Calculated properties

When TiO2 in the rutile structure with In on 1 of the Ti sites and F on 1 of the O sites in 8 formula units (lowest arrangement found, stress-free, space group Cm, the ideal rutile cell's axes a ≤ b) is calculated with LDA (remark: not checked against measurements), the a-axis length is 4.600 Å, the lattice parameter b is 4.600 Å, the c is 2.972 Å, the volume per formula unit is 31.43 Å³ and the maximum deviation of the cell angles from 90° is 1.2 degrees. When the surface reaction CH3N(CH2)CHCN(CH2)CH3* → CH3N(CH2)CCHN(CH2)CH2* + H* on the Ni-terminated δ-Ni2Si(100) surface (axes b < a < c) is calculated with harmonic transition-state theory on optB88-vdW//rev-vdW-DF2 (remark: the same calculation in rev-vdW-DF2 missed its lab check on barriers; the barrier may be too low, as DFT didn't follow the whole path), the log10(kf/s⁻¹) at 200 °C is 2.8, the log10(kf/s⁻¹) at 300 °C is 4.4, the log10(kf/s⁻¹) at 400 °C is 5.6 and the base-10 logarithm of the per-site reverse rate constant in s⁻¹ at 300 °C and unit coverages is 7.1. When the band of the antisymmetric deformation of CH3 bonded to N (12 modes per cell) at the reacting site after the step O-H* + Hf(NMe2)4 → O-Hf(NMe2)3* + HNMe2 on dimerized Ge(100)-(2×1) slab with one Ge–OH and one Ge–H bond per dimer (all Ge–OH on the same side of the row) (1.3 nm² cell) is calculated with r2SCAN+rVV10 (remark: the product may have lower forms), the lowest harmonic frequency in the band is 1441 cm⁻¹, the upper end of the band's harmonic frequency range is 1508 cm⁻¹, the harmonic vibrational frequency for an electric field normal to the surface is 1485 cm⁻¹ and the ν̃_harm for in-plane polarised light is 1479 cm⁻¹. We ran a collision-limit estimate on PBE0-D3(BJ) on the gas-phase reaction TeCl(OSiMe3) → TeCl + OSiMe3 (remark: not checked against measurements; spin-orbit coupling is treated only roughly) and found that its upper bound on log10(k∞/s⁻¹) at 200 °C is -11.2, its upper bound on log10(k∞/s⁻¹) at 300 °C is -6.0 and its upper bound on log10(k∞/s⁻¹) at 400 °C is -2.4. We ran PBEsol on BaRh2P2 (I4/mmm) (r2SCAN structure) and found that its areal ballistic conductance for transport normal to the (001) plane is 0.459 ×10¹⁵ S/m², its areal ballistic conductance for transport normal to the (100) plane is 0.562 ×10¹⁵ S/m², its areal ballistic conductance for transport normal to the (110) plane is 0.592 ×10¹⁵ S/m², its areal ballistic conductance for transport normal to the (101) plane is 0.565 ×10¹⁵ S/m² and its areal ballistic conductance for transport normal to the (111) plane is 0.592 ×10¹⁵ S/m². We ran r2SCAN+rVV10//rev-vdW-DF2 on Ti(CH3)Cl2(ads) → Ti(CH3)Cl(ads) + Cl(ads) on Si-terminated C54-phase TiSi2(111) (remark: this method puts whole depositions too far uphill; a pose that displaces a surface atom is lower) and found that its energy of reaction with all species adsorbed separately is 0.03 eV. We ran PBE0-D3(BJ) on gaseous HfCp(OH)3 and found that its closest Hf-C separation between the central atom and its ligands is 2.514 Å, its longest Hf–C distance from central atom to ligand is 2.521 Å, its Hf-L bond length (L bound through O) is 1.936 Å, its IAO charge on the central Hf is 1.55 e and its central-atom Hf charge from Bader charge analysis is 2.59 e. When stepped Ir(211) with one Ir atom at a depth of 4.6 Å replaced by Sn is calculated with rev-vdW-DF2 (remark: this method missed its lab check on pure metals), the substitution energy referenced to solid α-Sn and solid Ir is 0.83 eV. We ran r2SCAN on an O vacancy near the interface of amorphous SiO2 on amorphous InGaZnO4 (model 2) (4.2 Å into the amorphous InGaZnO4 from interface 1, at a site bonded to 3 Ga) (remark: one site in one model; shallow levels aren't counted; includes a wider rearrangement of the stack; a lower structure may be missing) and found that its only stable charge state within the gap of amorphous InGaZnO4 is 2 e. We ran HSE06 on the V(C)-V(C) complex in 4H-SiC (in its lowest form at each charge) (remark: not checked against measurements) and found that its relaxation volume in charge state 0 is -2.4 Å³, its strain derivative of the formation energy in charge state 0 under tensile biaxial strain in the (001) plane is 112 meV/%, its minimum ∂E_form/∂ε over orientations, uniaxial tension along [100] with lateral relaxation, charge state 0 is -92 meV/% and its strain derivative of the defect formation energy for uniaxial stress along [100] (tensile strain positive), charge state 0, maximum over defect orientations is 189 meV/%. When an O atom (bonded to 1 In and 3 Ga; to 3 Ga without the defect; 4.00 Å from the defect) at interstitial H (charge -1; as H on metal; nearest metals In at 1.7 Å, Ga at 2.3 Å, In at 3.0 Å, Ga at 3.2 Å and Ga at 3.2 Å) in amorphous InGaO_x (In/Ga = 3/1) is calculated with HSE06 on r2SCAN geometries (remark: such values missed their lab check; a learned potential made the glass; the structure isn't a minimum in HSE06; usually not the lowest form at this charge; includes a lasting rearrangement of the glass), the ¹⁷O NMR quadrupolar coupling parameter C_Q is 1.94 MHz. When the gas-phase abstraction Ru(chd)(CO)3 + Cl → Ru(cyclo[CH2CHCHCHCHCH])(CO)3 + HCl (chd: 1,3-cyclohexadiene) is calculated with r2SCAN-D4//ωB97X-D3(BJ) (remark: the same calculation in ωB97M-V missed its lab check on transition metals' reaction enthalpies), the H(products) − H(reactants) at 298 K is -82.9 kJ mol⁻¹. We ran ωB97M-V//r2SCAN+rVV10 on bis(ethylbenzene)molybdenum adsorbed on amorphous Si3N4 surface with 4.3 NH2 nm⁻² and 4.3 NH nm⁻² (1.16 nm² cell) (remark: not checked against measurements; a structure isn't fully relaxed; crowded by its periodic images; one patch of a glass that a learned potential made; the slab has a lower form) and found that its E_ads of the molecule (negative = bound) is -1.18 eV. We ran r2SCAN-D4//ωB97X-D3(BJ) on the gas-phase dissociative electron attachment e⁻ + GaMe2(acac) → GaMe2⁻ + acac (acac: acetylacetonato) (remark: not checked against measurements) and found that its thermodynamic energy threshold E_thr at 0 K is 3.73 eV. When thermal atomic layer deposition of Rh on Rh(111) from RhF6 and CH3OH, with RhF6 dosed first (doses: 10 Pa for 2 s then 100 Pa for 10 s, with 5 s purges) is calculated with a mean-field microkinetic model on RPBE//rev-vdW-DF2 (worse than guessing on published processes) (remark: this model missed its lab check; saturation is unsure, as dense layers rebuild the surface), the lower limit of the ALD temperature window (scanned from 50 to 400 °C) is 275 °C. We ran transition-state theory on HSE06-D3(BJ)//r2SCAN+rVV10 on the reaction O-Hf(OMe)3* + H2S → O-Hf(OMe)2(SH)* + MeOH (co-reactant's ligand exchange; following O-H* + Hf(OMe)4 → O-Hf(OMe)3* + MeOH; the grafted Hf is bonded to one O and one OH of the surface) on hydroxylated α-cristobalite SiO2(101) with 4.9 single silanols per nm² (1.63 nm² cell) (remark: r2SCAN+rVV10 missed its lab check on barriers; the products lie above the transition state) and found that its log k (base 10, s⁻¹) referenced to the adsorbed state, T = 300 °C is 10.1 and its log k (base 10, s⁻¹) referenced to the adsorbed state, T = 400 °C is 10.3. When a T-phase (P42/nmc) ZrO2 (110) film with 6 layers of metal ions and vacuum on both sides (indexed on a 3.6 × 3.6 × 5.2 Å cell, with 2 × (O added as a peroxide) on each face per 26 Å² cell) is calculated with r2SCAN+rVV10 (remark: the same calculation in HSE06 missed its lab check; the k-mesh can miss a band edge), the IP (bulk VBM, average of both sides) is 8.43 eV. When a Cl atom (bonded to Mo, and to 2 Cu of the surface) of intact adsorbed MoO2Cl2 on pristine Cu(111) (coverage 1.14 per nm²) is calculated with PBEsol ΔSCF on r2SCAN+rVV10 geometries (remark: its lab check passed, but had no case like this; partly dissociated, with a bond stretched by over 18%; at best metastable, as a reacted form is lower), the Cl 2p3/2 core-electron binding energy (CEBE) from EF on a scale anchored to one measured line is 198.26 eV. We ran vdW-DF2 on CHF3 adsorbed on bare NiAl(110) (coverage 1.08 per nm², intact) (remark: the same calculation in r2SCAN+rVV10 missed its lab check) and found that its E_ads (negative for stable adsorption) is -0.18 eV. We ran HSE06 on an O vacancy filled by one H in amorphous In-Sn-Zn oxide, In:Sn:Zn atomic ratio 3:1:2 (mean over sites) (remark: a learned potential made the glass; not checked against measurements; leaves out levels buried in the valence band, so may be too shallow; some of its traps are shallow in r2SCAN, and may ionise in a larger cell) and found that its occupied KS defect level relative to the CBM, charge state -1 is -0.46 eV. We ran harmonic transition-state theory on RPBE//rev-vdW-DF2 on the loss of one Cl atom from adsorbed MoOCl4 to the Mo(321) surface, leaving MoOCl3* and Cl*, at an oxygen precoverage of 10.8 atoms per nm² (1.11 nm² cell) (remark: the layer rearranges into a higher form than its reference, and a lower one may exist; it may split as it lands; the barrier may be too high, as the path starts above the reactants' lowest state; may be too fast, as any rise to the separated fragments isn't counted) and found that its log10(kf/s⁻¹) at 200 °C is 6.1, its log10(kf/s⁻¹) at 300 °C is 7.3 and its log10(kf/s⁻¹) at 400 °C is 8.1. When the etch step (*Si)2SiF2 + HCl(g) → (*Si)SiClF2 + *SiH (HCl breaking the Si-Si back bond; once the site has reacted with 1 F2) on slab of Si(111) whose top-layer atoms are each capped with one F (1.15 nm² cell) is calculated with HSE06-D3(BJ)//r2SCAN+rVV10 (remark: not checked against measurements; an adsorbed atom starts beneath the surface; other bonds change too), the energy of reaction (infinitely separated reactants to product) is -0.54 eV. We ran HISS on the point defect Au(In) in InP (net spin 3 μB at charge +1 and 2 μB at charge 0) (remark: the spin is unsure; such barriers missed their lab check, and real ones can be far lower) and found that its classical hole-capture energy barrier from the crossing of the configuration-coordinate curves, initial charge 0 is 0.00 eV and its nonradiative hole capture barrier in the Marcus approximation, charge state 0 before capture is 0.00 eV. We ran ωB97M-V//ωB97X-D3(BJ) on gaseous TaFCl⁻ (anion of: chlorofluorotantalum) (remark: a ground state's spin is unsure) and found that its lowest-energy spin multiplicity is 3. We ran HSE06 on r2SCAN geometries on a Ga atom (bonded to 4 O; 3.65 Å from the defect) at an O vacancy holding one H (charge -1; as H on metal; the missing O was bonded to 2 In and 1 Ga; nearest metals Ga at 1.7 Å, In at 2.1 Å, Zn at 2.7 Å, In at 3.4 Å and Zn at 3.5 Å) in a-InGaZnO (In:Ga:Zn = 4:2:3) (remark: such values missed their lab check; a learned potential made the glass; it may ionize in a larger cell; metals trap two of the electrons, and in HSE06 such forms are almost never as stable as charge +1; includes a lasting rearrangement of the glass) and found that its C_Q (e²qQ/h) of ⁷¹Ga is 16.2 MHz. We ran ωB97M-V//ωB97X-D3(BJ) on the gas-phase dissociation PMe2(NCO)⁻ (in loosely held pieces) → PMe2⁻ + NCO (remark: not checked against measurements; the ion is at best metastable; a dipole-bound anion wouldn't show in this basis) and found that its reaction energy for dissociation at 0 K is 3.29 eV. When gaseous FeS (name: iron monosulfide) is calculated with B2GP-PLYP-D3(BJ)//ωB97X-D3(BJ) (remark: not checked against measurements; a ground state's spin is unsure), the adiabatic ionization energy (AIE) is 7.67 eV, the adiabatic electron affinity is 1.86 eV and the VDE (anion) is 1.98 eV. We ran HSE06 on r2SCAN geometries on an H atom (neighbours Zn at 1.71 Å (which has 4 O), In at 2.09 Å (5 O); nearest O at 2.23 and 2.47 Å) with the most spin in its sphere at interstitial H (charge 0; as H on metal; nearest metals Zn at 1.7 Å, In at 2.1 Å, Zn at 2.4 Å, Zn at 2.9 Å and In at 3.0 Å) in amorphous InZnO_x (In/Zn = 1/1) (remark: a learned potential made the glass; the structure isn't a minimum in HSE06; this form is never the stable one in HSE06) and found that its isotropic hyperfine coupling a_iso(¹H) is 862 MHz, its principal ¹H hyperfine coupling constant of least magnitude is 860 MHz, its principal ¹H hyperfine coupling constant of intermediate magnitude is 861 MHz and its ¹H HFCC (largest-magnitude principal component) is 865 MHz. We ran r2SCAN on an O atom (bonded to 2 In, 1 Ga and 1 Zn; 3.77 Å from the defect) at an O vacancy (charge +2; the missing O was bonded to 3 In and 1 Zn; nearest metals In at 2.3 Å, In at 2.7 Å, Zn at 2.7 Å, In at 2.8 Å and In at 3.4 Å) in amorphous In-Ga-Zn oxide (In:Ga:Zn = 5:1:3) (remark: not checked against measurements; a learned potential made the glass; includes a lasting rearrangement of the glass; without the cell's charged background, about 0.2 eV higher per unit of positive charge; with the core hole its sign may differ) and found that its initial-state O 1s core-level binding energy shift relative to the O average in the defect-free film is 0.09 eV and its ΔEB(O 1s, initial state) with respect to the same site in the defect-free cell is -0.31 eV. We ran RPBE on r2SCAN+rVV10 geometries on one W atom on substrate-free graphene with a V6 hole (one C6 ring removed) and one H attached to each of its 6 rim atoms (remark: the same calculation in r2SCAN+rVV10 missed its lab check) and found that its energy of the transition state for crossing the sheet, with the free atom as zero is -0.15 eV and its transition-state energy for passing through the sheet, relative to an adatom on the pristine sheet is -0.09 eV. When an AbA BcB-stacked WSe2 bilayer at 0° twist (sites lettered from the bottom, anions in capitals, doped by two symmetric gates, carriers at 300 K, atoms held fixed) is calculated with rev-vdW-DF2 with spin-orbit coupling (remark: not checked against measurements), the carrier fraction in layer 1 (counted from the bottom) at 3×10¹³ cm⁻² hole doping is 0.42, the carrier fraction in layer 2 (counted from the bottom) at 3×10¹³ cm⁻² hole doping is 0.58, the carrier fraction in layer 1 (counted from the bottom) at 1×10¹³ cm⁻² hole doping is 0.32, the carrier fraction in layer 2 (counted from the bottom) at 1×10¹³ cm⁻² hole doping is 0.68, the carrier fraction in layer 1 (counted from the bottom) at 0.3×10¹³ cm⁻² hole doping is 0.20 and the carrier fraction in layer 2 (counted from the bottom) at 0.3×10¹³ cm⁻² hole doping is 0.80. We ran PBEsol on HSE06 geometries on the point defect V(Ga) in GaAs (charge 0, spin 3/2, about C3v symmetry) (remark: not a gapped ground state in this method) and found that its integrated spin density summed over all As sites is 2.48 electrons and its integrated spin density summed over all Ga sites is 0.52 electrons.